DFT results

Hf2ZnN (R-3m), +2.4% biaxial strain in the (0001) plane
functional: HSE06
electronic DOS in a window of about ±0.2 eV centered on the Fermi energy: 0.281 states/eV per atom
avg. Fermi velocity v_F: 6.269 10⁵ m/s
energy relative to the unstrained structure: 16.92 meV per atom
mean in-plane normal stress in the tension-positive convention: 7.403 GPa

niobium monoxide (NbO) (Pm3̄m, cubic)
functional: WC
electronic DOS in a window of about ±0.2 eV centered on the Fermi energy: 0.380 states/eV per atom

Au₅Sn (R32, rhombohedral), at 5 GPa
functional: r2SCAN+rVV10
electronic DOS in a window of about ±0.2 eV centered on the Fermi energy: 0.250 states/eV per atom

TiRh₂Al₃ (P4/mmm, tetragonal)
functional: HSE06
electronic DOS in a window of about ±0.2 eV centered on the Fermi energy: 0.291 states/eV per atom
isotropic shear modulus μ (Hill approximation): 95.75 GPa
Hill-averaged Young's modulus: 241.6 GPa
c11: 312.1 GPa
c12: 85.57 GPa
c13: 131.3 GPa

Ba₂CuO₃ (Immm, orthorhombic)
functional: OFR2
electronic DOS in a window of about ±0.2 eV centered on the Fermi energy: 0.117 states/eV per atom

In₂Al₃AsBi₄ (R3m, rhombohedral)
functional: HSE12s
electronic DOS in a window of about ±0.2 eV centered on the Fermi energy: 0.036 states/eV per atom

Y₂Si₃Al₃ (Pmmm, orthorhombic)
functional: HSE06
remark: doubtful: the k-mesh, or the interpolation on it, may be too coarse
electronic DOS in a window of about ±0.2 eV centered on the Fermi energy: 0.409 states/eV per atom

L12 HfIr₃, at 2 GPa
functional: TM
electronic DOS in a window of about ±0.2 eV centered on the Fermi energy: 0.668 states/eV per atom
avg. Fermi velocity v_F: 5.006 10⁵ m/s

GeSnO (P3m1, trigonal)
functional: HSE06
electronic DOS in a window of about ±0.2 eV centered on the Fermi energy: 0.473 states/eV per atom
avg. Fermi velocity v_F: 7.320 10⁵ m/s

PbGe2 (P-3m1), on the lattice of SnGe2
functional: v2-sregTM
electronic DOS in a window of about ±0.2 eV centered on the Fermi energy: 0.115 states/eV per atom

Ru3RhAl4 (Pmmm)
functional: HSE06
electronic DOS in a window of about ±0.2 eV centered on the Fermi energy: 0.467 states/eV per atom

Nb₆Cr (C2/m, monoclinic), ε_[100] = +1%, uniaxial
functional: HSE06
electronic DOS in a window of about ±0.2 eV centered on the Fermi energy: 0.913 states/eV per atom
energy relative to the unstrained structure: 0.576 meV per atom
uniaxial stress (tension positive): 1.326 GPa

Si5C2Ge3 (R3m)
functional: optPBE-vdW
electronic DOS in a window of about ±0.2 eV centered on the Fermi energy: 0.126 states/eV per atom

La₃CuAl₃Si₂ (P6̄2m, hexagonal)
functional: HSE03
electronic DOS in a window of about ±0.2 eV centered on the Fermi energy: 0.459 states/eV per atom

TaZr₂S₆ (P3̄m1, trigonal), keeping the TaZr₂Se₆ lattice
functional: optB88-vdW
electronic DOS in a window of about ±0.2 eV centered on the Fermi energy: 0.354 states/eV per atom

Zr₄AgZn (P4/mmm, tetragonal), keeping the Ti₄AgZn lattice
functional: rMS-RPBEl
electronic DOS in a window of about ±0.2 eV centered on the Fermi energy: 0.702 states/eV per atom

LaPtNi (Imma, orthorhombic)
functional: HSE06
electronic DOS in a window of about ±0.2 eV centered on the Fermi energy: 0.342 states/eV per atom

Al4Sb3As (R-3m), at 4.5 GPa
functional: AM05
electronic DOS in a window of about ±0.2 eV centered on the Fermi energy: 0.382 states/eV per atom

Ir₂NiCuAl₄ (Cmmm, orthorhombic)
functional: HISS
electronic DOS in a window of about ±0.2 eV centered on the Fermi energy: 0.178 states/eV per atom

Ca₃ZnSn₂ (P4/mmm, tetragonal)
functional: PBEsol
electronic DOS in a window of about ±0.2 eV centered on the Fermi energy: 0.428 states/eV per atom
isotropically averaged Drude plasma energy: 4.994 eV
ħω_p,ab: 5.813 eV
Drude plasma energy ħω_p along the c axis: 2.688 eV
direction-averaged ρλ: 16.52 10⁻¹⁶ Ω m²
(ρλ)_ab: 12.50 10⁻¹⁶ Ω m²

Ti₂SnN (R3̄m, rhombohedral), keeping the Ti₂GeN lattice
functional: MS-PBEl
electronic DOS in a window of about ±0.2 eV centered on the Fermi energy: 0.676 states/eV per atom
avg. Fermi velocity v_F: 3.990 10⁵ m/s

Cd₄SSe₂Te (P4/mmm, tetragonal)
functional: r2SCAN
electronic DOS in a window of about ±0.2 eV centered on the Fermi energy: 0.092 states/eV per atom

TaRuCo (P6₃/mmc, hexagonal)
functional: v2-sregTM
electronic DOS in a window of about ±0.2 eV centered on the Fermi energy: 0.641 states/eV per atom

C40 VSi2 (P6222)
functional: PBEsol
electronic DOS in a window of about ±0.2 eV centered on the Fermi energy: 0.587 states/eV per atom
energy difference ΔE with respect to the P6422 phase: 0.00 meV per atom